First-principles data

According to r²SCAN+rVV10, MoGa15Ge4Sb8Te4 in P1 has a largest atomic moment of 1.84 μB, a magnetisation of 0.00 T and a lead of parallel spins over the best other order of -4 meV per magnetic atom.
According to DFT-r2SCAN, Li4Cu3Ni3Te2O16(10-11) surface in R32 has a surface energy of 1.03 J/m².